Simulation summary

We ran optPBE-vdW on a neutral vacant As site (Va_As) in Ti2NAs (P6_3/mmc) (vs. pure elements, 32 atoms/cell) (remark: doubtful: it includes the strain energy of another functional's geometry) and found that its formation energy is 2.19 eV.
We ran SevenNet-0 (machine-learned potential) on a neutral Ca vacancy in CaMg4Rh (Pmma) (48-atom cell, from the pure elements) and found that its formation energy is 1.68 eV.
When a neutral vacant In site (Va_In) (site 2 of 4) in Mg2In9Sn (P4/mmm) (vs. pure elements, 24 atoms/cell) is calculated with DFT (r2SCAN), the formation energy is 0.36 eV.
We ran DFT (PBEsol) on a neutral vacant Ni site (Va_Ni) in PtPd4Ni4 (I4/mmm) (vs. pure elements, 27 atoms/cell) and found that its formation energy is 1.35 eV.
When a neutral vacant N site (Va_N) (site 1 of 3) in Ta4Nb4CN3 (P3m1) (vs. pure elements, 48 atoms/cell) is calculated with DFT (r2SCAN), the formation energy is 3.00 eV.
We ran r2SCAN+SOC on a neutral vacant Zn site (Va_Zn) (site 1 of 3) in Sr5Zn6 (Cmmm) (supercell of 33 atoms, under strontium-rich conditions) (remark: doubtful: it includes the strain energy of another functional's geometry) and found that its formation energy is 0.31 eV.
When a neutral vacant Sn site (Va_Sn) in CZTS (P-42c) (vs. pure elements, 32 atoms/cell) is calculated with SevenNet-l3i5 (machine-learned potential), the formation energy is 3.30 eV.
When a neutral Sb vacancy (site 2 of 6) in In5AlSb6 (P3m1) (36-atom cell, from the pure elements) is calculated with DFT (r2SCAN) (remark: doubtful), the formation energy is 2.58 eV.